Q: What does ωB97M-V/SMD//B3LYP-D4 with no outer waters give for [CrO<sub>2</sub>(C<sub>2</sub>O<sub>4</sub>)(H<sub>2</sub>O)] in water (distorted trigonal bipyramidal, singlet, ligand bound by 2 carboxyl O; ligand, in any protonation state: oxalate)?
A: The lowest Cr–O(carboxyl) Wiberg bond index is 0.50, the maximum Cr–O(carboxyl) Wiberg bond index (WBI) is 0.57, the lowest Cr–oxo Wiberg bond index is 1.93, the largest Cr=O Wiberg bond index is 1.94 and the Cr–O(water) Wiberg bond order is 0.33.